## MgIn3Sn2, (010) thin film, thickness ≈ 14 Å, indices referred to the ordered cell, Ga substituted for the outermost Sn
LDA results
calculated bandgap: 0.00 eV